Computed values

Crystal, Symmetry, Case, Method, Remark, Result
ScVB4(11-20) surface, No. 191, film thickness 7.6 Å, hybrid DFT (HSE06), -, density of states within about 0.2 eV of the Fermi level 0.277 states/eV per atom
YSc4InN6, P-3m1, -, hybrid DFT (HSE06), -, theoretical widest gap near the Fermi level 1.326 eV; theoretical gap between filled and empty levels 1.326 eV
Ca2MgAsSb(100) surface, No. 36, film thickness 6.6 Å, HSE12s+SOC, -, electron affinity 3.37 eV
Ba4SbBr5(110) surface, No. 12, film thickness 19.0 Å, hybrid DFT (HSE06), -, ionization potential 4.25 eV
Ta3Si5C8, No. 156, "Ge_C (site 3 of 8), x_Ge = 12.5%", DFT (PBEsol), -, density of states within about 0.4 eV of the Fermi level 0.334 states/eV per atom
Ca3SnSe4, Pm-3m, -, vdW-DF3-opt2, doubtful, energy of mixing from SnSe and CaSe in the Fm-3m structure 0.788 meV/atom
Ba4As2O(100) surface, No. 107, film thickness 5.1 Å, hybrid DFT (HSE06), -, theoretical smallest direct gap 1.173 eV
TiNiAl5, No. 123, "Pt_Ni, 1 out of 4", DFT (LDA), doubtful: it includes the strain energy of another functional's geometry, substitution energy -0.69 eV